DFT results

- rhombohedral Al3Co3Ga in No. 166, Zn replacing Ga (ZnGa), 1-in-4 replacement: EV93 density of states within about 0.4 eV of the Fermi energy 0.492 states/eV per atom, spin polarization P close to the Fermi level 16.35 %, net μ_spin per cell 3.061 μB, maximum local spin moment 0.287 μB
- KB6 in Pm-3m, Se substituting for B, 1 in 24: DFT (r2SCAN) density of states within about 0.4 eV of the Fermi energy 0.108 states/eV per atom
- monoclinic AuCu6Sn5 in No. 6: DFT (PBEsol) density of states within about 0.4 eV of the Fermi energy 0.363 states/eV per atom
- B20 PtAl in P213, Cu substituting for Pt, 1 in 16: DFT (PBEsol) density of states within about 0.4 eV of the Fermi energy 0.128 states/eV per atom
- orthorhombic Al2NbNiRu2 in No. 38, Ga replacing Al (GaAl) (next to 4 Al, 2 Nb, 4 Ni and 4 Ru), doped with 25% gallium: DFT-LDA density of states within about 0.4 eV of the Fermi energy 0.563 states/eV per atom
- Y3Ru2Al9 in Immm: hybrid DFT (HSE06) density of states within about 0.4 eV of the Fermi energy 0.308 states/eV per atom
- C2F3Sc4, atomically thin sheet: DFT (r2SCAN) density of states within about 0.4 eV of the Fermi energy 0.288 states/eV per atom
- MnFe9Co2 in P4/mmm, neutral Fe vacancy (site 1 of 4), 24-atom cell: DFT (PBEsol) density of states within about 0.4 eV of the Fermi energy 0.986 states/eV per atom, spin polarization P close to the Fermi level 13.07 %, net μ_spin per cell 47.49 μB, maximum local spin moment 2.651 μB